First-principles data

crystal  space group  case  functional  result  measured
ScGeSe  P4/nmm, no. 129  -  r2SCAN  magnetic moment per atom 0.00 μB per atom  -
TiZnAl2(111)  P4/mmm, no. 123  -  r2SCAN+rVV10  γ_surf 1.84 J/m²  -
Y2NiGe  P21/m, no. 11  -  r2SCAN  crystal density 5.90 g/cc; energy relative to competing phases 35 meV per atom; cohesive energy per atom 4.92 eV atom⁻¹; D(E_F) 0.26 per eV per atom  -
MgCdTe2  P3m1  -  r2SCAN+rVV10  crystal density 4.78 g/cc; energy relative to competing phases 4 meV per atom; cohesive energy per atom 2.81 eV atom⁻¹  -
Pd4Se  P-421c  (103) surface  r2SCAN  γ_surf 1.17 J/m²  -
NiPdSi2  Pmn21  (111) surface, no spin  r2SCAN  γ_surf 1.45 J/m²  -
Fe5Si3O12  Cc, no. 9  -  r2SCAN  formation energy per atom -2.10 eV atom⁻¹  -
BaBS3  P21/c, no. 14  -  G0W0 with spin-orbit coupling  calculated VBM–CBM gap 4.21 eV  -
Fe4Ta2O9  P-1, no. 2  -  r2SCAN  formation energy per atom -2.12 eV atom⁻¹  -
Cu2CdSnTe2S2(100)  C2, no. 5  -  r2SCAN+rVV10  ionization potential 4.94 eV  -
Ca2NiN2  I4/mmm, no. 139  -  r2SCAN  magnetic moment per atom 0.00 μB per atom  -
Mg2GaAsN4(010)  Pmn21, no. 31  -  r2SCAN  ionization potential 4.73 eV  -
CsInP2S7  C2, no. 5  -  HSE06  magnetic moment per atom 0.00 μB per atom  -
hexagonal CrSi2  -  -  r2SCANh  formation energy per atom -0.14 eV atom⁻¹  formation enthalpy = -23.1 kcal/mol (298 K)
orthorhombic Zr3N4  -  -  r2SCAN  crystal density 6.62 g/cc; cohesive energy per atom 6.91 eV atom⁻¹  Zr3N4 (cubic (c-Zr3N4), I-43d): density = 7.15 g/cm³
chalcopyrite CdGeAs2  I-42d  (102) surface  r2SCAN+rVV10  γ_surf 0.72 J/m²  -